Calculated properties

According to r²SCAN+SOC, Fe2TaY (P4/mmm) has an orbital magnetic moment of yttrium with spins along c of 0.003 μ_B, an orbital magnetic moment of tantalum with spins along c of -0.014 μ_B, an orbital moment μL of Y with magnetisation parallel to [110] of 0.003 μ_B and an orbital moment μL of Ta with magnetisation parallel to [110] of -0.002 μ_B.
According to r²SCAN+SOC, FeRbSeS (C2/m) has a Fe orbital moment for magnetization along [1 0 0.73] of 0.066 μ_B and an orbital moment μL of Fe for b-axis magnetisation of 0.053 μ_B.
According to r²SCAN+SOC, MnK4Cl6 (Im-3m) has an orbital moment μL of Mn with magnetisation parallel to [011] of 0.005 μ_B and a mL(Mn) with spins along the a direction of 0.005 μ_B.
At the r²SCAN+SOC level, Co2Ni2Ir (C2/m) shows a Co orbital moment for magnetization along [0.12 0 1] of 0.102 μ_B, a Ni orbital moment for magnetization along [0.12 0 1] of 0.035 μ_B, an Ir orbital moment for magnetization along [0.12 0 1] of 0.115 μ_B, a Co orbital moment for magnetization along [1 0 0.86] of 0.099 μ_B, a Ni orbital moment for magnetization along [1 0 0.86] of 0.046 μ_B and an Ir orbital moment for magnetization along [1 0 0.86] of 0.116 μ_B.
According to r²SCAN+SOC, ordered Zr0.5Ti1.5Fe (P4/mmm) has an orbital magnetic moment of iron with spins along c of 0.027 μ_B and a mL(Fe) with spins along the a direction of 0.029 μ_B.
At the r²SCAN+SOC level, HfMn4In (F-43m) shows an orbital magnetic moment of manganese with spins along c of 0.005 μ_B and a mL(Mn) with spins along the a direction of 0.008 μ_B.
According to r²SCAN+SOC, FeSc6As2 (P-62m) has an orbital magnetic moment of iron with spins along c of 0.038 μ_B and a mL(Fe) with spins along the a direction of 0.040 μ_B.
At the r²SCAN+SOC level, RuRhPt6 (C2/m) shows an orbital moment μL of Ru for b-axis magnetisation of 0.105 μ_B, an orbital moment μL of Rh for b-axis magnetisation of 0.043 μ_B, a Ru orbital moment for magnetization along [0.15 0 1] of 0.100 μ_B and a Rh orbital moment for magnetization along [0.15 0 1] of 0.050 μ_B.
At the r²SCAN+SOC level, MnMg2O4 (Cmmm) shows a mL(Mn) with spins along the a direction of -0.012 μ_B and an orbital moment μL of Mn for b-axis magnetisation of -0.013 μ_B.
At the r²SCAN+SOC level, CoPt2 (Cmcm) shows an orbital magnetic moment of cobalt with spins along c of 0.035 μ_B.
At the r²SCAN+SOC level, Ni15Mn4Ta (P4/mmm) shows an orbital magnetic moment of tantalum with spins along c of 0.005 μ_B and a mL(Ta) with spins along the a direction of 0.008 μ_B.
At the r²SCAN+SOC level, 3R-FeAgO2 shows an orbital moment μL of Fe with magnetisation parallel to [1 2 −3] of 0.019 μ_B and a mL(Fe) with spins along the a direction of 0.015 μ_B.
At the r²SCAN+SOC level, Fe14CrSi (Cmmm) shows an orbital magnetic moment of chromium with spins along c of -0.018 μ_B and an orbital moment μL of Cr for b-axis magnetisation of -0.017 μ_B.
At the r²SCAN+SOC level, Al2Ir2NiCrZr2 (P-4m2) shows an orbital magnetic moment of zirconium with spins along c of -0.012 μ_B, an orbital magnetic moment of chromium with spins along c of 0.026 μ_B, an orbital magnetic moment of nickel with spins along c of 0.040 μ_B, a mL(Zr) with spins along the a direction of -0.018 μ_B and a mL(Cr) with spins along the a direction of 0.006 μ_B.
At the r²SCAN+SOC level, Rh9FeTi2 (P4/mmm) shows an orbital magnetic moment of iron with spins along c of 0.054 μ_B and a mL(Fe) with spins along the a direction of 0.054 μ_B.
According to r²SCAN+SOC, L12 Pd3Mn (Pm-3m) has an orbital magnetic moment of manganese with spins along c of 0.014 μ_B, an orbital magnetic moment of palladium with spins along c of 0.013 μ_B, a mL(Mn) with spins along the a direction of 0.014 μ_B and a mL(Pd) with spins along the a direction of 0.013 μ_B.
At the r²SCAN+SOC level, NbFe2Pd6 (C2/m) shows a Nb orbital moment for magnetization along [1 0 0.44] of -0.005 μ_B, a Fe orbital moment for magnetization along [1 0 0.44] of 0.064 μ_B and an orbital moment μL of Fe for b-axis magnetisation of 0.061 μ_B.
At the r²SCAN+SOC level, Pt2Ni5Co (C2/m) shows a Co orbital moment for magnetization along [1 0 0.23] of 0.083 μ_B and a Co orbital moment for magnetization along [−0.41 0 1] of 0.067 μ_B.
At the r²SCAN+SOC level, CuPt2Cr (P4/mmm) shows an orbital magnetic moment of platinum with spins along c of 0.038 μ_B.
According to r²SCAN+SOC, LaFeCoSi2 (I-4m2) has an orbital magnetic moment of iron with spins along c of 0.039 μ_B, a mL(Fe) with spins along the a direction of 0.059 μ_B and a mL(Co) with spins along the a direction of 0.046 μ_B.
At the r²SCAN+SOC level, SnMnTl2F6 (R-3) shows a Mn orbital moment for magnetization along [0.33 0.63 1] of 0.002 μ_B and a Mn orbital moment for magnetization along [1 0.01 0] of 0.002 μ_B.
According to r²SCAN+SOC, CoFe3Zr2 (R-3m) has an orbital magnetic moment of zirconium with spins along c of -0.021 μ_B, an orbital magnetic moment of iron with spins along c of 0.050 μ_B, a mL(Zr) with spins along the a direction of -0.021 μ_B and a mL(Fe) with spins along the a direction of 0.052 μ_B.
At the r²SCAN+SOC level, Mg2RuPt9 (P4/mmm) shows an orbital magnetic moment of ruthenium with spins along c of 0.070 μ_B and a mL(Ru) with spins along the a direction of 0.048 μ_B.
According to r²SCAN+SOC, ZrMnAgS4 (Imma) has an orbital magnetic moment of manganese with spins along c of -0.006 μ_B and a mL(Mn) with spins along the a direction of 0.003 μ_B.
At the r²SCAN+SOC level, Ru4FeTi3 (P4/mmm) shows an orbital magnetic moment of iron with spins along c of 0.058 μ_B and a mL(Fe) with spins along the a direction of 0.062 μ_B.
At the r²SCAN+SOC level, Zn2Pd9Cr (P4/mmm) shows an orbital magnetic moment of chromium with spins along c of 0.009 μ_B and a mL(Cr) with spins along the a direction of 0.016 μ_B.
At the r²SCAN+SOC level, MnRbIO6 (P312) shows a Mn orbital moment for magnetization along [0.03 0 1] of -0.015 μ_B and a Mn orbital moment for magnetization along [1 0 −0.02] of -0.014 μ_B.
At the r²SCAN+SOC level, Fe2MnV3 (P4/mmm) shows an orbital magnetic moment of manganese with spins along c of 0.011 μ_B, an orbital magnetic moment of iron with spins along c of 0.043 μ_B, a mL(Mn) with spins along the a direction of 0.011 μ_B and a mL(Fe) with spins along the a direction of 0.043 μ_B.
At the r²SCAN+SOC level, Fe2Ni6Ge (C2/m) shows an orbital moment μL of Fe for b-axis magnetisation of 0.054 μ_B and a Fe orbital moment for magnetization along [0.91 0 1] of 0.053 μ_B.
At the r²SCAN+SOC level, Cr2NiRu (I4/mmm) shows an orbital magnetic moment of chromium with spins along c of -0.010 μ_B and a mL(Cr) with spins along the a direction of -0.009 μ_B.
At the r²SCAN+SOC level, Ti2MnS6 (C2/m) shows an orbital moment μL of Mn for b-axis magnetisation of 0.004 μ_B and a Mn orbital moment for magnetization along [0.48 0 1] of 0.003 μ_B.
At the r²SCAN+SOC level, Rh4Ni4Fe (I4/mmm) shows an orbital magnetic moment of iron with spins along c of 0.054 μ_B, an orbital magnetic moment of rhodium with spins along c of 0.048 μ_B, a mL(Fe) with spins along the a direction of 0.066 μ_B and a mL(Rh) with spins along the a direction of 0.048 μ_B.